Computed values

DFT (r2SCAN) run on GeSiO4 [C2/m], (100) surface, 4.4 Å film finished: CBM depth below vacuum = 6.19 eV
DFT (PBE) run on sodium manganese phosphide NaMnP [P4/nmm, #129], S incorporated on the P sublattice, with 12.5% sulfur finished: electronic density of states near the Fermi level (within about 0.4 eV) = 0.595 states/eV per atom, spin polarization P close to the Fermi level = -18.63 %, total spin magnetic moment of the cell = 11.18 μB, maximum site-projected spin moment = 1.517 μB
rev-vdW-DF2 run on HfSeTe [P-6m2, #187], W incorporated on the Hf sublattice (next to 6 Se), 1 of 8 replaced finished: electronic density of states near the Fermi level (within about 0.4 eV) = 0.594 states/eV per atom
DFT (PBE) run on TiO2 (titanium dioxide) [P6_222, #180], (10-11) surface, slab thickness = 7.8 Å (remark: doubtful: it includes the strain energy of another functional's geometry) finished: surface energy per unit area = 0.31 J/m² [experimental value: TiO2 (rutile, P42/mnm): mean surface energy 2.2 J/m² (anhydrous surface)]
hybrid DFT (HSE06) run on WMo2S4TeSe, 2D sheet (remark: doubtful) finished: IP = 5.62 eV
rev-vdW-DF2 run on tin platinum sulfide SnPtS4 [P2/m, #10] finished: volume = 20.9 Å³ per atom
DFT (PBE) run on CrB-type VB [Cmcm], (001) surface, 7.4 Å film finished: surface energy per unit area = 3.89 J/m²
PBE+D3(BJ) run on 1T-titanium diselenide finished: electronic density of states near the Fermi level (within about 0.2 eV) = 0.313 states/eV per atom, avg. Fermi velocity vF = 4.198 10⁵ m/s
DFT (PBEsol) run on intermetallic Ti3TaNi2Al6 [P2/m, #10] finished: E_form = -0.44 eV atom⁻¹
DFT (r2SCAN) run on intermetallic Zr3Al(0001) [P6_3/mmc, #194], slab thickness = 10.0 Å finished: electronic density of states near the Fermi level (within about 0.2 eV) = 1.416 states/eV per atom
DFT (PBE) run on ZrTiTe4, sheet finished: WF = 4.82 eV
MACE-MPA-0 (machine-learned potential) run on titanium molybdenum sulfide TiMoS4 [P-6m2, #187], neutral Mo on the Ti site, 24-atom host supercell, chemical potentials taken from the elemental phases (remark: doubtful: it includes the strain energy of another functional's geometry) finished: formation energy = 0.39 eV
HSE06@PBE run on cesium lithium sulfide CsLiS [P6_3/mmc, #194], (11-20) surface, slab thickness = 6.4 Å finished: computed Eg (direct) = 2.790 eV
DFT (PBEsol) run on ordered Sn0.5Ge0.5 [P6_3mc, #186], Al incorporated on the Sn sublattice, 1 of 18 replaced finished: length of lattice vector a = 4.282 Å, lattice parameter c = 7.093 Å, mean distance between the dopant and its 4 nearest neighbours = 2.499 Å, volumetric strain based on volume per atom = -1.202 %
DFT (PBE) run on Heusler LiAg2Sn(110), slab thickness = 6.9 Å finished: electronic density of states near the Fermi level (within about 0.2 eV) = 0.393 states/eV per atom
DFT (PBE) run on delta-gallium selenide (remark: doubtful: it includes the strain energy of another functional's geometry) finished: E_form = -0.58 eV atom⁻¹ [experimental value: GaSe (phase not stated): formation enthalpy -35 kcal/mol, or -0.759 eV/atom (298 K, combustion calorimetry)]